Simulation summary

KYbS₂, film with its surfaces parallel to the (112̄0) planes, with a thickness of about 8 Å by BEEF-vdW (remark: 4f levels left out) → electron affinity 2.55 eV
Cd₃SSeTe (100) surface (space group Imm2), d_slab = 8.7 Å by r2SCAN → E_surf 0.32 J m-2
Rh₂ZnGe (110) surface (space group Fm3̄m), d_slab = 4.2 Å by r²SCAN+D3(BJ)-ATM → E_surf 1.67 J m-2
Mg₄ScSe₅ (100) surface (space group I4/mmm), d_slab = 3.8 Å by r2SCAN → avg. NN distance rNN 2.526 Å, geometric slab thickness excluding atomic radii 2.434 Å, min. internuclear distance 2.512 Å
Mg₂Pb₃S₃Se₂ (space group Cm), neutral Pb monovacancy (VPb) (site 1 of 3), 30-atom supercell, elemental reference states by optB86b-vdW (remark: doubtful: it includes the strain energy of another functional's geometry) → defect formation energy 2.33 eV
La₆ZnBi₂ (101̄0) surface (space group P6̄2m), d_slab = 22.4 Å by PBEsol → E_surf 0.92 J m-2
WPt₂ (space group Immm) by r²SCAN+D3(BJ)-ATM+SOC → electronic density of states near the Fermi level (within about 0.4 eV) 0.495 states/eV per atom
Al₆As₅Sb (space group C222), neutral As monovacancy (VAs) (site 2 of 3), 24-atom supercell, elemental reference states by GAM (remark: doubtful: it includes the strain energy of another functional's geometry) → defect formation energy 3.42 eV
SrPb₃Ti₄O₁₂ (space group Amm2), Ga replacing Pb (GaPb) (site 1 of 3), 1 out of 6 by r2SCAN → total spin moment ms of the cell 1 Bohr magnetons, largest local magnetic moment (spin contribution) 0.220 Bohr magnetons
Hf₂MnIr (space group Fm3̄m), Cu replacing Ir (CuIr), 1 out of 8 by HSE06 → electronic density of states near the Fermi level (within about 0.4 eV) 0.238 states/eV per atom
Y₅ScSiSe₃S₂ (space group Cm) by PBEsol → V/N 21.8 Å³ per atom
Ti₂FeIr (110) surface (space group P4/mmm), d_slab = 8.4 Å by r2SCAN (remark: doubtful) → calculated VBM–CBM gap 0.00 eV